Computed values

Within r2SCAN meta-GGA, Na3O5Os [P3121] is found to have a bulk-to-shear modulus ratio of 2.07, a vl of 4.15 km/s, a vt of 2.25 km/s, an average sound velocity of 2.51 km/s, a θ_Debye of 317 K and a glass limit of κ_lat of 0.87 W/mK.
Within r2SCAN meta-GGA, Al3NiRu2U3 [P-62m] (remark: metallic, and in good metals electrons carry most of the heat) is found to have a bulk-to-shear modulus ratio of 2.42, a vl of 4.37 km/s, a vt of 2.26 km/s, an average sound velocity of 2.53 km/s, a θ_Debye of 286 K and a glass limit of κ_lat of 0.72 W/mK.
Within r2SCAN meta-GGA, Hf3Se4 [C2/m] (remark: metallic, and in good metals electrons carry most of the heat) is found to have a bulk-to-shear modulus ratio of 1.96, a vl of 3.96 km/s, a vt of 2.18 km/s, an average sound velocity of 2.43 km/s, a θ_Debye of 258 K and a glass limit of κ_lat of 0.59 W/mK.
Within r²SCAN+rVV10, Ag2BeSiTe4 [I-4] is found to have a bulk-to-shear modulus ratio of 2.67, a vl of 3.71 km/s, a vt of 1.85 km/s, an average sound velocity of 2.08 km/s, a θ_Debye of 205 K and a glass limit of κ_lat of 0.45 W/mK.